Simulation summary

GaCdCuS₃ in Cm by hybrid DFT (HSE06) → theoretical smallest valence-to-conduction band separation at the same k-point 1.42 eV, bandgap calculated with spin–orbit coupling (SOC) 1.42 eV